DFT results

Crystal	Space group	System	experiment	Theory	Remark	Result
tetragonal SrHfO3	I4/mcm	-	-	r2SCAN+D3(BJ)-ATM	-	ε∞ (isotropic average) 4.086; static refractive index n(0) averaged over directions 2.021; double refraction (ne − no) 0.027
CsI2	C2/m	-1% biaxial strain in the (100) plane	-	r2SCAN+D3(BJ)	-	ε∞ (isotropic average) 4.131; static refractive index n(0) averaged over directions 2.032
CsKWO2F4	#8	-	-	r2SCAN+D3(BJ)-ATM	-	ε∞ (isotropic average) 2.444; static refractive index n(0) averaged over directions 1.563
c-In2O3	-	biaxially strained by +1.2% in the (001) plane	unstrained In2O3 (Ia-3): electronic permittivity 4.5; unstrained In2O3 (cubic, Tl2O3 type, Ia-3): refractive index 2.08 (at 589.3 nm)	PBEsol	doubtful	ε∞ (isotropic average) 4.982; static refractive index n(0) averaged over directions 2.232
Cs2PoI6	#87	biaxially strained by +3% in the (001) plane	-	r2SCAN+D3(BJ)-ATM	-	ε∞ (isotropic average) 4.346; static refractive index n(0) averaged over directions 2.085; double refraction (ne − no) 0.014
Cs4GaI5	#79	-	-	PBEsol	-	ε∞ (isotropic average) 3.334; static refractive index n(0) averaged over directions 1.826; double refraction (ne − no) -0.043
KZnAuSe2	Cmme	-	-	r2SCAN	-	ε∞ (isotropic average) 5.473; static refractive index n(0) averaged over directions 2.340
Na2GeBr2Cl2	Cmmm	+3% uniaxial strain along [010], other dimensions held	-	HLE16	doubtful	ε∞ (isotropic average) 2.900; static refractive index n(0) averaged over directions 1.703
CsGeFBr2	P21/m	-	-	PBEsol	-	ε∞ (isotropic average) 3.989; static refractive index n(0) averaged over directions 1.997
Zn3InAlS6	R3	-	-	r2SCAN+D4	-	ε∞ (isotropic average) 5.213; static refractive index n(0) averaged over directions 2.283; double refraction (ne − no) 0.023
K3Na3Sb2AsH3	R3	-	-	r2SCAN	-	ε∞ (isotropic average) 4.926; static refractive index n(0) averaged over directions 2.220
Na2TiSe3	#44	at the lattice parameters of Ag2TiSe3	-	r2SCAN	-	ε∞ (isotropic average) 4.607; static refractive index n(0) averaged over directions 2.146